Computed values

[r²SCAN] Na2AgNbS4 (I-42m): effective mass of conduction electrons within the a–b plane = 2.1 m₀, electron effective mass along c = 1.4 m₀
[r²SCAN] LiZnRhF6 (P42nm): effective mass of conduction electrons within the a–b plane = 1.8 m₀, electron effective mass along c = 14 m₀
[r²SCAN] SrMgGe2O6 (C2/c): effective mass of electrons at an angle of 4° to the crystallographic c axis = 0.35 m₀, me*[010] = 0.47 m₀, effective electron mass at 4° to the a* axis = 0.48 m₀
[r²SCAN] Rb2Pt(IO3)6 (R-3): effective mass of conduction electrons within the a–b plane = 16 m₀, electron effective mass along c = 22 m₀
[r2SCAN+rVV10] Rb3ErY2S6 (C2/m): me*[010] = 0.50 m₀, me*[100] = 0.50 m₀, out-of-plane (⊥ ab) electron effective mass m* = 0.67 m₀
[r²SCAN] Na4Mg(SCN)6 (P-31c): effective mass of conduction electrons within the a–b plane = 3.4 m₀, electron effective mass along c = 5.1 m₀
[r2SCAN+rVV10] RaSr2S3 (P-3m1): effective mass of conduction electrons within the a–b plane = 0.44 m₀, electron effective mass along c = 0.46 m₀
[r²SCAN] NaLi2TlF6 (R3): effective mass of conduction electrons within the a–b plane = 0.79 m₀, electron effective mass along c = 0.77 m₀